Computed values

GeSb2Se2Te2, sheet, uniaxial ΔL/L0 = -1% along the in-plane direction orthogonal to a shortest lattice vector / HSE06@PBE (remark: doubtful) / ionization energy: 4.68 eV
α-PtO2 [P-3m1], +3.6% biaxial strain in the (0001) plane, other dimensions held / PET-MAD-S 1.6+D3(BJ) (machine-learned potential) (remark: without LO-TO splitting) / highest zone-center phonon frequency: 535 cm-1; vs experimental value: unstrained PtO2 (α, P-3m1): highest zone-centre phonon = 560 cm⁻¹ (Eg, highest of Raman-active modes only, Raman scattering)
InGa5As6 [R3] / SevenNet-0 (machine-learned potential) (remark: without LO-TO splitting) / highest zone-center phonon frequency: 217 cm-1
ZrMoS4 [P-6m2], +1% (0001) biaxial strain / rev-vdW-DF2 / strain normal to the (0001) plane: -0.373 %
Bi2RuAlO6 [C2/m] / GGA-PBEsol / density: 9.148 g/cm³ / mean distance to the nearest neighbour: 1.981 Å / lattice constant a: 5.660 Å / lattice constant b: 5.378 Å / lattice constant c: 7.666 Å / β of the conventional cell: 92.97 °
Ba2ZrTaO6 [P4/mmm] / GGA-PBE / formation energy: -3.07 eV/atom
FeCo3 [P4/mmm], +1% (100) biaxial strain / GGA-PBE / lattice constant c: 7.207 Å / density: 8.491 g/cm³ / mean distance to the nearest neighbour: 2.489 Å / shortest distance from Fe to its first shell of neighbours: 2.491 Å / longest distance from Fe to its first shell of neighbours: 2.573 Å / strain normal to the (100) plane: -0.714 %
cubic strontium tin oxide [Pm-3m], pressure: 7.5 GPa / HSE06@PBE / theoretical band gap: 3.33 eV; vs experimental value: SrSnO3 (orthorhombic, Pnma) at ambient pressure: optical gap = 3.88 eV (powder, UV-Vis reflectance)
Hf2SnGeO8 [C2/m] / GGA-PBEsol / mean electron effective mass: 0.36 m_e
ZrNbN2 [P-6m2] / GGA-PBE / density of states within about 0.2 eV of the Fermi level: 0.392 states/eV per atom / mean Fermi velocity: 4.161 10⁵ m/s
SnSiO4 [R-3m] / rigid-ion Morse (force field) / elastic constant C44: 18.02 GPa
HfCSi4N8 [Pm] / r2SCAN+rVV10 / hole mass (harmonic mean over directions): 1.231 m_e